Q: What does r²SCAN give for a Zn atom (bonded to 4 O; 3.04 Å from the defect) at interstitial H (charge -1; as H on metal; nearest metals In at 1.9 Å, In at 2.0 Å, Ga at 2.7 Å, Ga at 2.8 Å and Zn at 3.0 Å) in non-crystalline InGaZnO4 formed by cooling at 3 kelvin per picosecond (remark: not checked against measurements; a learned potential made the glass; usually not the lowest form at this charge; without the cell's charged background, about 0.2 eV higher per unit of positive charge; with the core hole its sign may differ)?
A: The initial-state Zn 1s binding-energy shift (relative to its element's mean in the defect-free film) is -0.12 eV and the initial-state Zn 1s binding-energy shift (relative to the same atom without the defect) is -0.08 eV.